First-principles data

HSE06 hybrid DFT predicts that FeVO4 [C2/m] (remark: not the ground state) has a magnetic moment of 0.83 μ_B/atom. r2SCAN meta-GGA predicts that monoclinic intermetallic Pt10FeNi [P2/m] (remark: not the ground state; doubtful) has a magnetic moment of 0.55 μ_B/atom. HSE06 hybrid DFT gives monoclinic intermetallic HfMnAu6 [C2/m] (under uniaxial strain of +3.6% in the [010] direction) a magnetic moment of 0.58 μ_B/atom. GGA-PBEsol gives rhombohedral lanthanum ruthenium iron oxide LaRu2FeO6 [R3] ((0001)-plane biaxial strain: +2.4%) a magnetic moment of 0.30 μ_B/atom. HISS gives tetragonal Ti2Fe2Ir2SnAl [P-4m2] (uniaxial [110] strain of -3%, laterally clamped) a magnetic moment of 0.12 μ_B/atom. GGA-PBEsol gives tetragonal intermetallic NiCo6Al [P4/mmm] a magnetic moment of 1.13 μ_B/atom. MS-B86bl predicts that tetragonal intermetallic Pd2NiGa [P4/mmm] has a magnetic moment of 0.20 μ_B/atom. HSE06 hybrid DFT gives tetragonal manganese palladium nitride Mn7PdN2 [P4/mmm] (remark: not the ground state; doubtful) a magnetic moment of 1.26 μ_B/atom. HSE06 hybrid DFT predicts that hexagonal intermetallic Y2TiPd6 [P6/mmm] (fixed Y2TiCu6 cell) has a magnetic moment of 0.09 μ_B/atom. GGA-PBEsol predicts that monoclinic silver vanadium gallium oxide Ag2VGaO4 [C2/m] has a magnetic moment of 0.00 μ_B/atom. r2SCAN meta-GGA predicts that trigonal zinc iridium fluoride ZnIrF6 [P-31c] has a magnetic moment of 0.12 μ_B/atom. sX-LDA predicts that tetragonal Cu2MnGeS4 [I-42m] has a magnetic moment of 0.62 μ_B/atom. HSE06 hybrid DFT gives FeCoSi [Pnma] (+2.4% biaxial strain in the (010) plane, other dimensions held) a magnetic moment of 1.27 μ_B/atom. r2SCAN+rVV10 gives trigonal Hf2VS2Se4 [P-3m1] (under uniaxial strain of +1.6% in the [0001] direction) a magnetic moment of 0.12 μ_B/atom. MS-PBEl gives orthorhombic intermetallic Mn3Al5 [Cmmm] ((001)-plane biaxial strain: +1.5%) a magnetic moment of 0.00 μ_B/atom. r2SCAN meta-GGA gives gadolinium iron garnet (Gd3Fe5O12) a magnetic moment of 2.30 μ_B/atom. In the lab, Gd3Fe5O12 (Ia-3d) shows a saturation moment per atom of 0.8 μB (garnet, 0 K). r2SCAN meta-GGA gives tetragonal niobium cobalt nickel silicide Nb2Co3NiSi4 [P-4m2] a magnetic moment of 0.10 μ_B/atom. OFR2 gives monoclinic uranium zirconium oxide UZr2O6 [C2/m] a magnetic moment of 0.22 μ_B/atom. GGA-PBEsol gives trigonal rubidium sodium iron hydride Rb2NaFeH6 [P-3m1] a magnetic moment of 0.10 μ_B/atom. optB86b-vdW gives trigonal intermetallic FePtPd2 [P3m1] (uudd state) a magnetic moment of 0.00 μ_B/atom. MS-B86bl predicts that Cr2PdS6 [P-31m] (at 2 GPa) has a magnetic moment of 0.50 μ_B/atom. DFT-LDA predicts that NpFe2Si2 [I4/mmm] (+4.5% biaxial strain in the (001) plane) has a magnetic moment of 0.00 μ_B/atom. PBEsol+SOC predicts that orthorhombic magnesium vanadium oxide MgVO3 [Cmcm] ((010)-plane biaxial strain: -3%) has a magnetic moment of 0.20 μ_B/atom. GGA-PBEsol predicts that trigonal intermetallic NbMn8Fe3 [P3m1] (fixed NbMn8Ru3 cell) (remark: doubtful) has a magnetic moment of 0.29 μ_B/atom.